Simulation summary

Crystal & Space group & Functional & Highest electromechanical coupling k² in the thickness-shear mode [%] & Maximum effective transverse piezoelectric stress constant of a clamped thin film [C m⁻²] & Maximum piezoelectric energy-harvesting figure of merit (FOM) [GPa] \\
\hline
chalcopyrite ZnSnP2 & I-42d & r²SCAN & 0.0 & 0.03 & 0 \\